Within HSE, Si at the Ti position (Si_Ti) in cubic strontium titanium oxide (remark: the carriers may be the host's own; a charge may not be stable; a further charge may be stable) is found to have a highest stable charge of 2 e. Interstitial Si in HfZrO4 [P21] (an ordered alloy) was studied in HSE (remark: a lower state may be missing; a further charge may be stable; this method missed its lab check), where its highest stable charge equals 4 e. F at the O position (F_O) in zeta-niobia (8f Wyckoff site, 2 Nb neighbours, mean distance 1.94 Å) was studied in DD-RSH-CAM (remark: a further charge may be stable; this method missed its lab check), where its highest stable charge equals 1 e and its lowest stable charge equals 0.00 e. F on O's site in ZrO2 [Pca21] (on the 4a site with 3 Zr + 1 O neighbours at a mean 2.23 Å) was studied in DD-RSH-CAM (remark: a further charge may be stable; this method missed its lab check), where its highest stable charge equals 1 e and its lowest stable charge equals 0.00 e.